## K3Ta2NbO9 (P4/mmm), neutral missing tantalum atom, pure-element reservoirs, 30-atom supercell
MACE-MPA-0 (machine-learned potential) results
defect formation energy: 16.8 eV

## MgZnO2 (P3m1), neutral O interstitial, 36-atom cell, from the pure elements
PBEsol results
defect formation energy: 1.6 eV

## Sn2GeSiO8 (Cmm2), neutral O vacancy (site 3 of 4), 24-atom cell, from the pure elements
PBE+D3 results
remark: doubtful: it includes the strain energy of another functional's geometry
defect formation energy: 3.6 eV

## TiS2 (P-3m1), neutral hydrogen at an interstitial site, 27-atom simulation cell, S-rich chemical potentials
PBE+D3(BJ) results
defect formation energy: 0.2 eV

## TiN (I4/mmm), neutral missing titanium atom, Ti-rich chemical potentials, 32 atoms per supercell, biaxial ε_∥ = +3% in (001)
LDA results
remark: doubtful: it includes the strain energy of another functional's geometry
defect formation energy: 4.7 eV

## Ti4Nb3Al9 (P4/mmm), neutral missing aluminum atom (next to 8 Al and 4 Ti), pure-element reservoirs, 32-atom supercell
PBE results
remark: doubtful: it includes the strain energy of another functional's geometry
defect formation energy: 1.2 eV

## SnSiO4 (Pc), neutral O interstitial, 24-atom cell, from the pure elements
SCAN results
remark: doubtful: it includes the strain energy of another functional's geometry
defect formation energy: 1.3 eV

## Ge, neutral hydrogen at an interstitial site, pure-element reservoirs, 32-atom supercell
PBE results
remark: doubtful: it includes the strain energy of another functional's geometry
defect formation energy: 1.8 eV

## SnGe3Si8 (P3m1), neutral Si vacancy (site 5 of 8), 36-atom cell, from the pure elements
PET-OMat-S (machine-learned potential) results
defect formation energy: 2.7 eV

## PtSTe (P3m1), neutral platinum-on-sulfur antisite, pure-element reservoirs, 27-atom supercell
SevenNet-0 (machine-learned potential) results
remark: doubtful: it includes the strain energy of another functional's geometry
defect formation energy: -0.3 eV

## WMoSSe3 (P3m1), neutral molybdenum-on-sulfur antisite, pure-element reservoirs, 24-atom supercell
LDA results
remark: doubtful: it includes the strain energy of another functional's geometry
defect formation energy: 5.9 eV

## YNbSi4 (Amm2), neutral niobium self-interstitial, pure-element reservoirs, 30-atom supercell
PET-MAD-S 1.6 (machine-learned potential) results
defect formation energy: 0.8 eV

## Pb8SSe3Te4 (C2/m), neutral sulfur-on-selenium antisite (site 1 of 2), pure-element reservoirs, 32-atom supercell
PET-OMat-S (machine-learned potential) results
defect formation energy: 0.1 eV

## GaBAsSb (R3m), neutral missing antimony atom, pure-element reservoirs, 28-atom supercell
MS2 results
remark: doubtful: it includes the strain energy of another functional's geometry
defect formation energy: 4.3 eV

## InGa2SbAs2 (P3m1), neutral Sb vacancy, 24-atom cell, from the pure elements
LDA results
defect formation energy: 2.6 eV

## Sc3GaC (Pm-3m), neutral Sc-on-Ga antisite, 35-atom cell, from the pure elements
PET-OMat-S (machine-learned potential) results
defect formation energy: 3.3 eV

## γ-Si3N4 (Fd-3m), neutral missing nitrogen atom, 28-atom simulation cell, Si-rich chemical potentials
r2SCAN results
defect formation energy: 3.6 eV

## Sn5Si (P-3m1), neutral silicon-on-tin antisite (site 2 of 5), 36-atom simulation cell, Sn-rich chemical potentials
LDA results
remark: doubtful: it includes the strain energy of another functional's geometry
defect formation energy: -0.1 eV

## LiMgPtSn (F-43m), neutral magnesium-on-tin antisite, pure-element reservoirs, 32-atom supercell
RPBE results
remark: doubtful: it includes the strain energy of another functional's geometry
defect formation energy: -0.1 eV

## alpha-NaAlO2, neutral missing oxygen atom, 28-atom supercell, +1.2% in-plane biaxial strain, (0001)-oriented in the ordered crystal's frame, pure-element reservoirs
MACE-MPA-0 (machine-learned potential) results
defect formation energy: 7.9 eV

## Ti3SnSe8, neutral Se vacancy (next to 3 Ti) in a sheet, 36-atom cell, from the pure elements
PBE results
remark: doubtful: it includes the strain energy of another functional's geometry
defect formation energy: 1.4 eV

## alpha-LiSiNO, neutral missing nitrogen atom, pure-element reservoirs, 32-atom supercell
PW91 results
remark: doubtful: it includes the strain energy of another functional's geometry
defect formation energy: 5.5 eV

## SiO2 (P2_13), neutral missing oxygen atom (site 1 of 2), 24-atom simulation cell, Si-rich chemical potentials
PBEsol results
remark: doubtful: it includes the strain energy of another functional's geometry
defect formation energy: 0.9 eV

## YSc5N6 (P2/m), neutral N vacancy (site 3 of 4), 24-atom cell, from the pure elements
BLYP results
remark: doubtful: it includes the strain energy of another functional's geometry
defect formation energy: 3.5 eV